Calculated properties

We ran r²SCAN on Mg2ZnCdPt2O8 (Imm2) (+0.5% uniaxial strain along [010]) and found that its mean atomic volume is 11.6 Å³/atom.